First-principles data

r2SCAN gives LiFeZrSnO6 (R3) (remark: not the ground state) an electron effective mass m* of 3.52 mₑ. EV93 predicts that CsCaBN2 (I-4m2) has an electron effective mass m* of 0.53 mₑ. LDA predicts that ScAl5N6 (P3m1) has an electron effective mass m* of 0.97 mₑ. LDA gives In2S2Te (I41md) an electron effective mass m* of 0.19 mₑ.